Simulation summary

monoclinic Ge3NbSiTi in C2, No. 5, (100) surface plane, thickness t = 6.4 Å by r2SCAN meta-GGA → average nearest-neighbour interatomic distance 2.597 Å, distance between the top and bottom atomic planes of the slab 4.560 Å, minimum atomic pair distance r_min 2.525 Å
hexagonal samarium oxide in P-3m1, No. 164, (0001) surface plane, thickness t = 5.8 Å by DFT (PBEsol) → surface energy 0.83 J m-2
S2Se2TiZr, 2D form by HSE03 → calculated energy band gap 0.36 eV
cubic Li8S3Te in Pm-3m, No. 221 by DFT-LDA (remark: doubtful: it includes the strain energy of another functional's geometry) → mixing enthalpy with respect to Fm-3m Li2S and Fm-3m Li2Te 36.51 meV per atom
monoclinic niobium sulfide Nb2S5 in C2/c, No. 15 by DFT (PBEsol) → enthalpy of formation -0.75 eV atom⁻¹
Ta3In in P4/mmm by optB88-vdW → volume 19.1 Å³ per atom
tetragonal Cd2GeP4Sn in I-4, No. 82, Bi_Sn, 1 in every 4 substituted by HSE06 hybrid DFT → calculated largest eigenvalue gap in the neighborhood of the Fermi level 0.367 eV, calculated E_gap (HOMO-LUMO) 0.000 eV
InAlSe3 in R3m, sheet, 1 layer by HSE06+BSE → exciton binding energy (lowest direct state) 0.476 eV
tetragonal CsK3Na4Se2Te2 in I4mm, No. 107 by DFT (PBEsol) (remark: doubtful) → directional harmonic mean hole mass ⟨1/mh*⟩⁻¹ 1.069 m₀
TiNi5Cu2 in I4/mmm, neutral Cu vacancy, 32-atom cell by r2SCAN meta-GGA → density of electronic states g(E) within roughly 0.4 eV on either side of the Fermi level 0.893 states/eV per atom
Cd5Hg7S12 in Pm by DFT (PBEsol) → average distance d_avg from Cd to the 4 nearest atoms 2.528 Å, average distance d_avg from Hg to the 4 nearest atoms 2.548 Å
trigonal rubidium potassium zinc phosphide RbKZn2P2 in P-3m1, No. 164, (11-20) surface plane, thickness t = 10.1 Å by PBEsol+D3 (remark: doubtful: it includes the strain energy of another functional's geometry) → surface energy 0.68 J m-2
trigonal cesium hexachloroplumbate(IV) in P-3m1, No. 164, (10-10) surface plane, thickness t = 12.6 Å by HSE06 hybrid DFT → average nearest-neighbour interatomic distance 2.764 Å, distance between the top and bottom atomic planes of the slab 10.55 Å, minimum atomic pair distance r_min 2.503 Å
orthorhombic ZnGeN2 in Pna21, Ag substituting for Zn, 1 in 8 by r²SCAN+D3(BJ)-ATM → net μ_spin per cell 1 Bohr magnetons, largest single-site spin moment (m_max) 0.257 Bohr magnetons
monoclinic Cu2GeO4 in C2/c, No. 15, Zn_Ge, 1 in every 4 substituted by MGGAC → calculated largest eigenvalue gap in the neighborhood of the Fermi level 0.754 eV, calculated E_gap (HOMO-LUMO) 0.000 eV
rhombohedral Ga2SSe in R3m, No. 160, 2D form, 1L by vdW-DF-C09 (remark: doubtful) → IP 5.94 eV
tetragonal InSn2 intermetallic in I4/mmm, No. 139 by LDA+SOC → density of electronic states g(E) within roughly 0.2 eV on either side of the Fermi level 0.529 states/eV per atom
tetragonal Ta2Ni3 intermetallic in P4/nmm, No. 129, (110) surface plane, thickness t = 4.4 Å by DFT (PBEsol) → density of electronic states g(E) within roughly 0.2 eV on either side of the Fermi level 0.708 states/eV per atom
hexagonal Br2ITl in P63/mmc, No. 194, S_I, 1 in every 8 substituted by DFT (PBEsol) → net μ_spin per cell 1.001 Bohr magnetons, largest single-site spin moment (m_max) 0.421 Bohr magnetons
VCo4Ga3, (100) film, about 8 Å thick ({110} on the underlying cubic axes), with Ir for the outermost Co by MVS → density of electronic states g(E) within roughly 0.2 eV on either side of the Fermi level 0.489 states/eV per atom
tetragonal SrMgPt2Sn intermetallic in I-4m2, No. 119, (100) surface plane, thickness t = 4.3 Å by r2SCAN meta-GGA → average nearest-neighbour interatomic distance 2.709 Å, distance between the top and bottom atomic planes of the slab 2.590 Å, minimum atomic pair distance r_min 2.603 Å
monoclinic S6SeSn4Te in Cm, No. 8, Se_S× (site 1 of 4), 24-atom cell, chemical potentials of the pure elements by HSE06 hybrid DFT → formation enthalpy 0.03 eV
orthorhombic GeO8TiZr2 in C222, No. 21, Ti_i×, 48-site supercell by HSE06 hybrid DFT → calculated E_gap (HOMO-LUMO) 0.288 eV, net μ_spin per cell 2 Bohr magnetons, largest single-site spin moment (m_max) 0.664 Bohr magnetons
monoclinic B2Ba2NiO6 in C2/m, No. 12, (100) surface plane, thickness t = 12.3 Å by DFT (PBEsol) → magnetic moment 0.18 Bohr magnetons per atom